Simulation summary

Calculations on the reaction O-H* + Mo(cht)(CO)3 → O-Mo(CO)3(cht·H)* (Mo(cht)(CO)3 = tricarbonyl(cycloheptatriene)molybdenum) at a full inhibitor layer of (dimethylamino)trimethylsilane (bound by SiMe3(NMe2) + H* → SiC3H9* + C2H7N; 2.8 per nm²) on a-SiO2 with an OH site density of 4.1 sites/nm² (cell footprint 1.45 nm²) with optB88-vdW//r2SCAN+rVV10 (remark: not checked against measurements; from a constrained structure, not a true saddle; one patch of a glass that a learned potential made; the slab has a lower form; the true top may be higher) yield an ETS relative to the separated reactants of 1.53 eV, a ΔE‡ (from the adsorbed state) of 2.36 eV and an ETS(inhibited) − ETS(uninhibited), each at its best site of 1.79 eV.

With r2SCAN+rVV10, we obtain for the reaction MoO2Cl2 → MoOCl2* + O* at a full inhibitor layer of butanethiol (bound by BuSH → C4H9* + S* + ½ H2; 2.7 per nm²) on bare W(110) (1.48 nm² cell) (remark: not checked against measurements; from a constrained structure, not a true saddle; the inhibitors move aside, over an unknown barrier) an ETS relative to the separated reactants of -3.30 eV and an ETS(inhibited) − ETS(uninhibited), each at its best site of 1.72 eV.

Calculations on the reaction O-H* + HfCp2Me2 → O-Hf(C5H5)2Me* + CH4 (HfCp2Me2 = bis(cyclopentadienyl)dimethylhafnium) at a full inhibitor layer of aniline (bound by aniline + OH* → C6H6N* + H2O; 4.2 per nm²), less one molecule per cell, on a-HfO2 with an OH site density of 6.7 sites/nm² (cell footprint 1.19 nm²) with optB88-vdW//r2SCAN+rVV10 (remark: not checked against measurements; one patch of a glass that a learned potential made) yield an ETS relative to the separated reactants of 0.99 eV, a ΔE‡ (from the adsorbed state) of 1.95 eV and an ETS(inhibited) − ETS(uninhibited), each at its best site of 1.45 eV.

Calculations on the reaction N-H* + MoO2Cl2 → N-MoO2Cl* + HCl at a full inhibitor layer of phenol (bound by phenol → C6H5O* + H*; 1.7 per nm²) on amorphous Si3N4 with surface densities of 4.3 NH2 and 4.3 NH per nm² (cell footprint 1.16 nm²) with HSE06-D3(BJ)//r2SCAN+rVV10 (remark: not checked against measurements; its edge-sharing tetrahedra may be unusually reactive; one patch of a glass that a learned potential made; the slab has a lower form) yield an ETS relative to the separated reactants of -0.30 eV, a ΔE‡ (from the adsorbed state) of 1.25 eV, a final-state energy with products adsorbed, relative to reactants at infinite separation of -0.64 eV and a net reaction energy with reactants and products at infinite separation of -0.18 eV.

With r2SCAN+rVV10, we obtain for the reaction [C3H7O]* + HfCl4 → Cl* + [C3H7O]HfCl3 at a full inhibitor layer of isopropanol (bound by iPrOH → C3H7O* + ½ H2; 3.8 per nm²) on pristine Ru(0001) (cell footprint 1.57 nm²) (remark: not checked against measurements; from a constrained structure, not a true saddle; the top may be a constrained point on the way into the layer) an ETS relative to the separated reactants of 0.06 eV.

With rev-vdW-DF2//r2SCAN+rVV10, we obtain for the reaction O-[C3H9Si]* + Mo(NtBu)2(NMe2)2 → O-Mo(NtBu)2(NMe2)* + [C3H9Si]NMe2 (Mo(NtBu)2(NMe2)2 = bis(tert-butylimido)bis(dimethylamido)molybdenum) at a full inhibitor layer of (dimethylamino)trimethylsilane (bound by SiMe3(NMe2) + H* → SiC3H9* + C2H7N; 2.7 per nm²), less one molecule per cell, on amorphous Al2O3 with 7.2 OH per nm² (1.11 nm² cell) (remark: not checked against measurements; one patch of a glass that a learned potential made; the slab has a lower form) an ETS relative to the separated reactants of 0.74 eV, a final-state energy with products adsorbed, relative to reactants at infinite separation of 0.30 eV and a net reaction energy with reactants and products at infinite separation of 0.03 eV.

Calculations on the reaction O-H* + MoCl5 → O-MoCl4* + HCl at a full inhibitor layer of acetylacetone (enol) (bound by Hacac + OH* → C5H7O2* + H2O; 3.0 per nm²) on hydroxylated m-ZrO2(-111) with 4.5 × 10¹⁴ bridging OH/cm² (cell footprint 1.33 nm²) with HSE06-D3(BJ)//r2SCAN+rVV10 (remark: not checked against measurements; an unconfirmed saddle) yield an ETS relative to the separated reactants of 1.02 eV and an ETS(inhibited) − ETS(uninhibited), each at its best site of 3.46 eV.

With r2SCAN+rVV10, we obtain for the reaction [C2H3O2]* + HfCl4 → Cl* + [C2H3O2]HfCl3* at a full inhibitor layer of acetic acid (bound by AcOH → C2H3O2* + ½ H2; 6.7 per nm²), less one molecule per cell, on pristine Cu(111) (cell footprint 1.48 nm²) (remark: not checked against measurements; a higher saddle may lie on the way; from a constrained structure, not a true saddle) an ETS relative to the separated reactants of -1.74 eV and a ΔE‡ (from the adsorbed state) of 0.54 eV.

With optB88-vdW//r2SCAN+rVV10, we obtain for the reaction O-H* + Ti(NMe2)4 → O-Ti(NMe2)3* + HNMe2 (Ti(NMe2)4 = tetrakis(dimethylamido)titanium) at a full inhibitor layer of butanethiol (bound by BuSH + OH* → C4H9S* + H2O; 2.7 per nm²) on a-TiO2 with an OH site density of 4.1 sites/nm² (cell footprint 1.46 nm²) (remark: not checked against measurements; a lower path may exist; a surface atom is drawn up, over an unknown barrier; from a constrained structure, not a true saddle; one patch of a glass that a learned potential made; the top may be a constrained point on the way into the layer) an ETS relative to the separated reactants of -0.77 eV.

Calculations on the reaction [C6H5S]* + Ru(EtCp)2 → EtCp* + [C6H5S]Ru(EtCp) (Ru(EtCp)2 = bis(ethylcyclopentadienyl)ruthenium) at a full inhibitor layer of benzenethiol (bound by PhSH → C6H5S* + ½ H2; 2.8 per nm²), less one molecule per cell, on clean TiN (100) facet (cell footprint 1.78 nm²) with rev-vdW-DF2//r2SCAN+rVV10 (remark: not checked against measurements; a lower path may exist; from a constrained structure, not a true saddle) yield an ETS relative to the separated reactants of 2.24 eV.

Calculations on the reaction Si-O + HF → Si-F + H-O of one molecule with one Si-O bond in carbon-doped oxide (SiCOH) with two CH3 for every three Si (amorphous Si27C18O45H54 model) (search over bonds of this kind, lowest result) with rev-vdW-DF2 on r2SCAN+rVV10 geometries (remark: barely checked against measurements; the glass is a bond-switching model; probably about 0.2 eV too low, to judge by coupled cluster on molecules) yield a saddle-point energy (isolated molecule + pristine glass taken as zero) of 0.57 eV.